Computed values

HSE predicts that Ag2SiTe3 in Imm2 has a calculated bandgap energy of 0.00 eV.
r²SCAN gives cubic Al17 Zn12 in I-43m, cubic a formation enthalpy of 0.06 eV per atom.
r²SCAN gives La2Rh3PdGa4 in P-4m2 an ε2^inter(0.5 eV) of 83, an ε2^inter(0.75 eV) of 64, an ε2^inter(1 eV) of 43, an ε2^inter(1.25 eV) of 24, an ε2^inter(1.5 eV) of 20 and an ε2^inter(2 eV) of 17.
r2SCAN+rVV10 gives HgSiAsH in P3m1 a valence-band separation Ev1 − Ev2 of 1.23 eV.